monoclinic scandium tantalate (P2/m) | rVV10 | G$_{Hill}$ 39.08 GPa | Young's modulus E in the Hill approximation 98.63 GPa | median of the energy distribution of optical transitions 7.285 eV | VRH Poisson's ratio 0.262
BaGe7As3P9 (P1) | SevenNet-l3i5 (machine-learned potential) | G$_{Hill}$ 17.40 GPa | Young's modulus E in the Hill approximation 44.21 GPa | largest normal-mode wavenumber at the simulation cell's Brillouin-zone center 407.9 cm⁻¹ | energy of mixing ΔE$_{mix}$ (reference states: BaGe$_{7}$P$_{12}$ and BaGe$_{7}$As$_{12}$, both in space group R$\bar{3}$) 12.54 meV per atom | VRH Poisson's ratio 0.270 | polycrystalline longitudinal elastic wave velocity v$_{l}$ 3.657 km/s
Sr3Mg2Cd2La (I4mm) | PET-MAD-S 1.6 (machine-learned potential) | G$_{Hill}$ 14.73 GPa | Young's modulus E in the Hill approximation 37.02 GPa | largest normal-mode wavenumber at the simulation cell's Brillouin-zone center 185.5 cm⁻¹ | energy of mixing ΔE$_{mix}$ (reference states: Sr$_{3}$Mg$_{4}$La and Sr$_{3}$Cd$_{4}$La, both in space group P4/mmm) 8.776 meV per atom | VRH Poisson's ratio 0.256 | polycrystalline longitudinal elastic wave velocity v$_{l}$ 3.274 km/s
monoclinic ordered InP$_{0.5}$Sb$_{0.5}$ (Cm) | PET-OMat-S (machine-learned potential) | G$_{Hill}$ 24.06 GPa | Young's modulus E in the Hill approximation 61.30 GPa | VRH Poisson's ratio 0.274 | theoretical Vickers hardness (H$_{v}$, empirical model) 3.633 GPa | polycrystalline longitudinal elastic wave velocity v$_{l}$ 3.893 km/s | shear sound speed (polycrystalline) 2.173 km/s
hexagonal FeAl$_{6}$Si$_{2}$ (P$\bar{6}$2m) | MACE-MPA-0 (machine-learned potential) | G$_{Hill}$ 26.62 GPa | Young's modulus E in the Hill approximation 72.70 GPa | elastic constant C$_{11}$ 125.2 GPa | elastic constant C$_{12}$ 77.44 GPa | elastic constant C$_{13}$ 76.58 GPa | elastic constant C$_{33}$ 103.0 GPa
tetragonal Ti$_{2}$NiPtGe$_{2}$ (P$\bar{4}$m2) | SevenNet-0 (machine-learned potential) | G$_{Hill}$ 24.84 GPa | Young's modulus E in the Hill approximation 70.06 GPa | energy of mixing ΔE$_{mix}$ (reference states: TiPtGe and TiNiGe, both in space group F$\bar{4}$3m) 10.99 meV per atom | VRH Poisson's ratio 0.410 | polycrystalline longitudinal elastic wave velocity v$_{l}$ 4.453 km/s | shear sound speed (polycrystalline) 1.736 km/s
trigonal CsCrVCl$_{6}$ (P312) | PBEsol | G$_{Hill}$ 9.34 GPa | Young's modulus E in the Hill approximation 24.49 GPa | elastic constant C$_{11}$ 44.39 GPa | elastic constant C$_{12}$ 18.34 GPa | elastic constant C$_{13}$ 12.09 GPa | elastic constant C$_{33}$ 27.85 GPa
monoclinic TaTi$_{3}$Cu$_{6}$Ga$_{2}$ (Cm) | PET-OMat-S (machine-learned potential) | G$_{Hill}$ 41.88 GPa | Young's modulus E in the Hill approximation 113.0 GPa | largest normal-mode wavenumber at the simulation cell's Brillouin-zone center 258.9 cm⁻¹ | energy of mixing ΔE$_{mix}$ (reference states: Ti$_{2}$Cu$_{3}$Ga and Ta$_{2}$Cu$_{3}$Ga, both in space group Cmmm) 7.110 meV per atom | VRH Poisson's ratio 0.349 | polycrystalline longitudinal elastic wave velocity v$_{l}$ 4.703 km/s
RbK2OCl (P4/mbm) | HSE06 | G$_{Hill}$ 11.89 GPa | Young's modulus E in the Hill approximation 29.85 GPa | elastic constant C$_{11}$ 32.89 GPa | elastic constant C$_{12}$ 14.59 GPa | elastic constant C$_{13}$ 10.97 GPa | elastic constant C$_{33}$ 45.26 GPa
monoclinic Cd$_{5}$S$_{2}$SeTe$_{2}$ (Cm) | MACE-MPA-0 (machine-learned potential) | G$_{Hill}$ 14.16 GPa | Young's modulus E in the Hill approximation 38.10 GPa | VRH Poisson's ratio 0.345 | polycrystalline longitudinal elastic wave velocity v$_{l}$ 3.403 km/s | shear sound speed (polycrystalline) 1.656 km/s | Debye temperature from elastic constants 176.6 K
trigonal V$_{2}$Fe (P$\bar{3}$m1) | PET-OMat-S (machine-learned potential) | G$_{Hill}$ 85.60 GPa | Young's modulus E in the Hill approximation 224.4 GPa | elastic constant C$_{11}$ 302.7 GPa | elastic constant C$_{12}$ 134.0 GPa | elastic constant C$_{13}$ 153.5 GPa | elastic constant C$_{33}$ 289.7 GPa
monoclinic La$_{4}$Te$_{2}$SeS (P2/m) | PET-OMAD-S (machine-learned potential) | G$_{Hill}$ 23.49 GPa | Young's modulus E in the Hill approximation 62.69 GPa | VRH Poisson's ratio 0.334 | polycrystalline longitudinal elastic wave velocity v$_{l}$ 3.792 km/s | shear sound speed (polycrystalline) 1.891 km/s | Debye temperature from elastic constants 205.3 K